Simulation summary

## LiPu₂Rb₃Se₆ in C2/m
HSE06 results
calculated E_g: 1.2 eV